First-principles data

Calculations on gaseous Ti(vinyl)(OMe)3 (name: trimethoxo(vinyl)titanium) with ωB97M-V//ωB97X-D3(BJ) (remark: not checked against measurements) yield a vertical ionization energy of 9.25 eV, an adiabatic ionization energy of 8.10 eV, an adiabatic electron affinity of 0.66 eV and an anion vertical detachment energy of 1.42 eV.
Calculations on one Cl-for-Si substitution 1.9 Å deep in PtSi(011) with Si termination (lattice constants ordered b < a < c) with r²SCAN+rVV10 on rescaled rev-vdW-DF2 geometries (remark: the same calculation in rev-vdW-DF2 missed its lab check on pure metals; metastable, as a structure with a displaced host atom lies over 1 eV lower) yield a substitution energy (Cl taken from gaseous HCl minus ½ H2, Si returned to solid Si) of 3.58 eV and a segregation energy (from the like site 5.1 Å deep, negative if this site is favored) of 0.38 eV.
Calculations on interstitial O near the interface of amorphous SiO2 on amorphous InGaZnO4 (6.2 Å into the amorphous InGaZnO4 from interface 2, bonded to 1 In + 1 O + 1 Zn at charge +2, bonded to 2 Ga + 1 In + 1 Zn at charge -2) with HISS (remark: one site in one model; includes a wider rearrangement of the stack; the defect moves or rebonds away from this site; not converged with the cell's size; its depth differs with its charge; the same calculation in HSE06 missed its lab check) yield an effective correlation energy U (charge -1) of -1.26 eV.
Calculations on the gas-phase reaction RuCp(SiH3)(CO)2 → RuCp(SiH3)(CO) + CO with CCSD(T)//PBE0-D3(BJ) yield a bond dissociation enthalpy at 298 K of 178.9 kJ/mol.
With ωB97M-V//ωB97X-D3(BJ), we obtain for the gas-phase dissociation GaH2(NMe3) → GaH2 + NMe3 (remark: not checked against measurements) a bond dissociation energy at 0 K of 0.89 eV.
Calculations on the aqueous cleavage of the Si-C bond of Si(OH)3-CH2SiH3 (a cluster model of SiC or SiCO) by F⁻ with NH4⁺ (with 3 extra water molecules treated explicitly, 1 mol L⁻¹ preassembled etchant, via an associative pathway) with ωB97M-V/SMD//B3LYP-D4 (remark: this method missed its lab check) yield an electronic energy of the reactant complex relative to the separated reactants of -59.3 kJ/mol, an electronic energy of the first transition state relative to the separated reactants (Si-F forms) of -19.1 kJ/mol, an electronic energy of the intermediate relative to the separated reactants (adduct) of -38.2 kJ/mol, an electronic energy of the second transition state relative to the separated reactants (Si-C breaks and H transfer) of 75.2 kJ/mol and an electronic energy of the product complex relative to the separated reactants of -113.3 kJ/mol.
With r²SCAN+rVV10, we obtain for a top Zn atom (originally bonded to 4 F and 1 O) carrying 2 NH3 on fluorinated wz-ZnO(10-10), 11.9 F nm⁻² (1.34 nm² surface cell) (remark: the surface is metastable, as it has a lower form) a Bader charge of the Zn atom of 1.29 e, a total Bader charge of the ligands of 0.34 e, an outward displacement of the Zn atom of 1.54 Å, a length of the Zn atom's shortest bond to the surface of 1.94 Å and a number of the Zn atom's remaining bonds to the surface of 2.
With LAK on r²SCAN geometries, we obtain for an In atom (bonded to 6 O; 3.58 Å from the defect) at an O vacancy holding one H (charge +1; as H on metal; the missing O was bonded to 1 In, 2 Ga and 1 Zn; nearest metals Zn at 2.0 Å, Ga at 2.2 Å, In at 2.3 Å, Zn at 3.3 Å and Ga at 3.4 Å) in InGaZnO4 in the amorphous state (remark: such values missed their lab check, which had only other elements; a learned potential made the glass; includes a lasting rearrangement of the glass) a quadrupole coupling C_Q of ¹¹⁵In of -221 MHz.
Calculations on the (413) twin boundary in β-Sn with RPBE (remark: not checked against measurements; a lower structure may exist; the work of separation may be too high; may depend on the cell's size) yield a work of separation of 0.49 J/m².
Calculations on the reaction N-H* + SiHCl3 → N-SiHCl2* + HCl (first ligand exchange) on β-Si3N4(0001) with 6.0 NH2 and 6.0 NH per nm² (1.50 nm² cell) with ωB97M-V//r²SCAN+rVV10 (remark: not checked against measurements) yield a reaction energy (from the separated reactants to the separated products) of -0.23 eV, a reaction energy (from the separated reactants to the adsorbed products, before desorption) of -0.78 eV and a desorption energy of the gaseous product of 0.56 eV.
With r²SCAN+rVV10//rev-vdW-DF2, we obtain for the reaction Ru(CO)4* → Ru(CO)3* + CO* on Al-terminated RuAl(100) precovered with 3.7 C2H5 per nm² (surface cell area 1.07 nm²) (remark: the same calculation in rev-vdW-DF2 missed its lab check on clean surfaces' barriers; it may split as it lands; the layer rearranges into a higher form than its reference, and a lower one may exist) an activation barrier from the adsorbed reactant of 0.09 eV.
Calculations on the (100) surface of NiSi in Pnma (MnP-type structure, axes b < a < c, 15.3 Å slab, relaxed in the 1×1 cell, cut between atomic planes 0.87 Å apart, with Ni outermost on one side and Si on the other, on the side cut with Si outermost, for the Ni atom 1.79 Å below the outermost atom) with DFT (r2SCAN) (remark: r2SCAN probably overstates the clean faces' magnetism) yield an outward displacement from the bulk site of 0.04 Å, a lateral displacement from the bulk site of 0.05 Å, a Bader charge of -0.42 e and a shortest Ni-Si distance of 2.368 Å.